DFT results

formula & system & theory & remark & ω_max(Γ) [cm^-1] \\
\hline
pyrite-type SiN₂ & -2% [111] uniaxial strain & N12 & without LO-TO splitting & 1056 \\